r2SCAN+rVV10 gives a free-standing (110) film of 16 cation layers cut from rock salt (Fm-3m) AlN (bare) (remark: not checked against measurements) a mean bond length of N bound to 4 cations (at the surface) of 1.97 Å and a mean Bader charge of N bound to 4 cations (at the surface) of -2.27 e.

ωB97M-V//ωB97X-D3(BJ) gives fragmentation of a free SeI molecule into the Se⁻ anion and atomic iodine upon electron capture (remark: not checked against measurements) a thermochemical threshold energy at 0 K of -0.12 eV.

PBE0-D3(BJ) gives gaseous SnF3(OH) a Sn-F distance (centre to ligand) of 1.885 Å, a Sn-O distance (centre to ligand) of 1.922 Å, an intrinsic atomic orbital charge on the central Sn of 2.15 e and a Bader charge on the central Sn of 2.66 e.

B3LYP-D4/C-PCM gives the third transition state in the aqueous cleavage of the Ge-Ge bond of Ge(GeH3)(SiH3)(OH)-GeH3 (a cluster model of SiGe) by OH⁻ (3 further explicit waters, etchant at 1 mol/L, associative path; at this point: H transfer) a Ge-Ge distance (bond to the leaving group) of 4.141 Å and a magnitude of the imaginary frequency of 1338 cm-1.

r2SCAN-D4//PBE0-D3(BJ) predicts that the gas-phase reaction Nb(NtBu)(NEt2)3 → Nb(NtBu)H(NEt2)2 + EtN=CHMe (remark: not checked against measurements; the saddle lies below the separated products) has an activation enthalpy at 298 K (one step) of 156.8 kJ/mol.

rev-vdW-DF2//r2SCAN+rVV10 gives the etch step (*Si)3SiH + Br2(g) → (*Si)3SiBr + HBr(g) (Br2 replacing H) on Si(111) with one H on each top Si atom (1.15 nm² cell) (remark: not checked against measurements) an adsorption energy before reaction (negative if bound) of -0.34 eV and a reaction energy (from the separated reactants to the separated products, at the best site found) of -1.85 eV.

RPBE on r2SCAN geometries predicts that Al in solid solution in molybdenum (space group Im-3m, No. 229) (remark: the same calculation in r2SCAN missed its lab check on differences between solutes) has an equilibrium activation energy of diffusion by vacancies, from its most stable site of 4.04 eV.

B2GP-PLYP-D3(BJ)//ωB97X-D3(BJ) predicts that Mo(CO)⁻ formation through loss of neutral C2H4 in DEA to gaseous Mo(C2H4)(CO) (remark: not checked against measurements; a ground state's spin is unsure) has a thermochemical threshold energy at 0 K of 0.90 eV.

HSE06 on r2SCAN geometries gives an In atom (bonded to 5 O at 2.07 to 2.20 Å) (the higher in coupling of 2 such) in non-crystalline In–Ga–Zn oxide with [In]:[Ga]:[Zn] = 2:1:3 (defect-free, quenched sample 2) (remark: such values missed their lab check, which had only other elements; a learned potential made the glass) a quadrupole coupling C_Q of ¹¹⁵In of 190 MHz.

DFT (PBEsol) gives a 3-atom Cu cluster on hydroxylated monoclinic HfO2(-111), with 2.3 terminal OH and 2.3 bridging OH per nm² (lowest form found, unreacted with the surface) (remark: the same calculation in r2SCAN+rVV10 missed its lab check) a binding energy per atom against isolated adatoms (positive if bound) of 1.13 eV, an energy to detach one atom as an isolated adatom of 1.05 eV, an energy per atom relative to the bulk metal of 1.73 eV and a binding energy per atom against free atoms (positive if bound) of 2.34 eV.

ωB97M-V/C-PCM//B3LYP-D4 predicts that the aqueous cleavage of the Si-O bond of Si(OH)2F-OSiH3 (a cluster model of SiO2) by two HF (3 further explicit waters, etchant at 1 mol/L, its parts already together, associative path) (remark: this method missed its lab check) has a Gibbs energy barrier at 25 °C (largest rise from the reactants or any minimum reached first) of 56.5 kJ/mol and a log10 of the Eyring rate per bond in s⁻¹ (25 °C, 1 mol/L of preassociated etchant) of 2.9.

r2SCAN+rVV10//rev-vdW-DF2 gives the elementary step cyclo[CH2CH2CH2CHCH]* → cyclo[CH2CH2CHCHCH]* + H* over Si-terminated IrSi(011) (lattice parameters b < a < c) (remark: the same calculation in rev-vdW-DF2 missed its lab check) an activation barrier from the adsorbed reactant of 0.74 eV and an energy of the transition state relative to the gas-phase reactant of -0.71 eV.